Computed values

HSEsol run on TaWV2S8 in Pmm2, +2.4% biaxial strain in the (010) plane, other dimensions held finished: largest atomic spin magnetic moment = 1.503 μB